DFT results

Formula; Symmetry; System; Functional; Remark; Result; measured
NiAs-type CrTe; -; -; RPBE; -; "N(E) within ~0.4 eV of EF 0.543 states/eV per atom; spin polarization near EF 54.55 %; largest atomic spin magnetic moment 3.663 μ_B"; ordered moment 2.45 μB (NiAs type, for Cr)
In3SbBi2; Pmm2; neutral In vacancy (site 3 of 4), 24-atom cell, from the pure elements; DFT-LDA; doubtful: it includes the strain energy of another functional's geometry; defect formation energy 1.0 eV; -
YHfZr₂; Pmm2, no. 25; -; AM05; -; V/N 24 A^3/atom; -
NiB; Cmcm; (001) surface, 7.4 Å film; DFT (PBEsol); -; workfunction 5.3 eV; -
Al₂Cu; P3̄m1, no. 164; (101̄0)-oriented surface, film 12.3 angstroms in thickness; PET-OMat-S (machine-learned potential); -; γ_surf 1.0 J/m2; -
wurtzite CdS; -; (101̄0)-oriented surface, film 7.3 angstroms in thickness; DFT (PBE); -; "⟨dNN⟩ 2.487 Å; vertical distance between the film's topmost and bottommost nuclei 5.333 Å; minimum interatomic distance 2.446 Å"; -
ordered Sc₀.₇₅In₀.₂₅N; I4/mmm, no. 139; Ti substitutional on Sc (Ti(Sc)) (site 2 of 2), 1 in every 12 substituted; DFT (PBEsol); -; "lattice parameter along the a axis 4.499 Å; c 9.026 Å; mean dopant-site bond length (CN = 6) 2.150 Å; lattice volume change on a per-atom basis -1.250 %"; -
Y₃Sc₃FeSb₂; Amm2, no. 38; -; LAK; -; V/N 25 A^3/atom; -
AlSb; R3̄m, no. 166; two-dimensional structure, 1L; r²SCAN+D4; doubtful; workfunction 4.3 eV; AlSb (zincblende, F-43m): work function 4.86 eV
CdZnMo₂O₈; P2, no. 3; -; MS2; doubtful: it includes the strain energy of another functional's geometry; enthalpy of formation -1.7 eV per atom; -
ZnCu₂O₃; Pmmn, no. 59; -; LDA+U; -; N(E) within ~0.4 eV of EF 0.308 states/eV per atom; -
BaAg2TiSe4; I222; (001) surface, 4.2 Å film; DFT (PBEsol); -; E_vac − E_CBM 4.1 eV; -
MoN; -; (112̄0)-oriented film, ~9 Å thick; DFT (PBEsol); -; N(E) within ~0.2 eV of EF 0.632 states/eV per atom; -
ordered Mg₀.₂Hg₀.₈S; I4̄m2, no. 119; -; DFT (PBEsol); doubtful: the gap is so narrow that the bands may be crossed or inverted; theoretical minimum vertical band gap 0.029 eV; -
ordered W₀.₅Mo₀.₅O₃; P4mm, no. 99; neutral Mo-on-W antisite (Mo(W)), relative to the pure elements, supercell of 32 atoms; DFT (PBEsol); -; defect formation energy 0.8 eV; -
Rb₂PtC₂; P3̄m1, no. 164; (112̄0)-oriented surface, film 8.2 angstroms in thickness; DFT (PBEsol); -; E_vac − E_CBM 1.9 eV; -
In4Sb3P; P-43m; -; PET-MAD-S 1.6 (machine-learned potential); -; enthalpy of formation -0.2 eV per atom; -
YB6; Pm-3m; neutral Y interstitial, 28-atom cell; r2SCAN meta-GGA; -; maximum host-atom displacement 1.160 Å; -
HfO2; P42/nmc; (100) surface, 7.2 Å film; optB88-vdW; -; theoretical bandgap energy 3.8 eV; bulk HfO2 (phase not stated): band gap 5.65 eV (300 K)
Li₄WO₄; I4/m, no. 87; (1 0 1)-oriented surface, film 11.6 angstroms in thickness; SevenNet-0+D3(BJ) (machine-learned potential); -; γ_surf 0.7 J/m2; -
In₂B; Pnnm, no. 58; -; RPBE+D3; -; N(E) within ~0.2 eV of EF 0.325 states/eV per atom; -
ordered CsBr₀.₅Cl₀.₅; P4/mmm, no. 123; -; revPBE+D3; -; V/N 41 A^3/atom; -
ZnSn₃O₄; I4mm, no. 107; Ga substitutional on Zn (Ga(Zn)), 1 in every 4 substituted; r²SCAN+D3(BJ); -; "total magnetization of the cell 1 μ_B; largest atomic spin magnetic moment 0.116 μ_B"; -
BaTaS₃; P6₃/mmc, no. 194; Nb substitutional on Ta (Nb(Ta)), 16.7% Nb-doped; r2SCAN meta-GGA; -; "lattice parameter along the a axis 6.922 Å; c 5.702 Å; mean dopant-site bond length (CN = 6) 2.501 Å; lattice volume change on a per-atom basis 0.018 %"; -
HfZrCl8; P2; -; DFT (PBE); doubtful; orientationally averaged effective hole mass (harmonic average) 2.132 mₑ; -
TiNbCo₄; F4̄3m, no. 216; -; DFT-LDA; -; lattice parameter along the a axis 6.543 Å; -
Ga3N2As; I-4m2; (100) surface, 7.0 Å film; PBE+D3(BJ); doubtful: it includes the strain energy of another functional's geometry; γ_surf 1.0 J/m2; -
Cd₂ZnSSe₂; Cm, no. 8; (0 1 0)-oriented surface, film 6.3 angstroms in thickness; DFT (PBE); -; γ_surf 0.3 J/m2; -
Ti2CO2; I-4m2; (100) surface, 9.8 Å film; DFT (PBEsol); -; ionisation energy 4.4 eV; -
Na₂Li₄InSb; R3̄m, no. 166; -; MACE-MPA-0 (machine-learned potential); -; "shear modulus (VRH average) 17.75 GPa; Young's modulus (Voigt–Reuss–Hill average) 43.37 GPa; elastic stiffness c11 51.58 GPa; elastic stiffness c12 14.90 GPa; elastic stiffness c13 11.89 GPa; elastic stiffness c33 53.15 GPa"; -
Ta₂O₅; Cmmm, no. 65; (0 1 0)-oriented surface, film 19.7 angstroms in thickness; LAK; doubtful: it includes the strain energy of another functional's geometry; γ_surf 0.8 J/m2; -
Ag; -; -; PBE+SOC; -; N(E) within ~0.4 eV of EF 0.277 states/eV per atom; -